Crystal, System, Theory, Remark, Result
"hydroxylated α-cristobalite SiO₂(101) (4.9 OH/nm², single silanols)", "etch step (*NH)2(*O)SiF + H(g) → (*NH)2SiHF + *O• (H• breaking the Si-O back bond, from the Si side; NH in place of two of the site's O neighbours), 1.63 nm² cell", HSE06-D3(BJ)//r2SCAN+rVV10, not checked against measurements, initial-state adsorption energy E_ad (negative for binding) -0.05 eV; product energy minus the sum of the isolated reactant energies 2.17 eV
"fluorinated monoclinic HfO₂ ((-111) face) with 18.3 F per nm², after substitution of 2 F for O at 2.3 per nm²", "one impact of a neutral 25 eV Ar atom, incident along the normal, on a line that passes 1.32 Å from F 1.0 Å above the top and 0.56 Å from Hf 0.5 Å below the top, slab at 0 K, depths below the host's highest atom, negative above it", r2SCAN molecular dynamics, "one trajectory, not a mean", depth z of the projectile 38.1 fs into the simulation -0.91 Å; depth z of the projectile 47.1 fs into the simulation -0.97 Å; depth z of the projectile 56 fs into the simulation -1.10 Å; depth z of the projectile 64.8 fs into the simulation -1.23 Å; depth z of the projectile 73.6 fs into the simulation -1.37 Å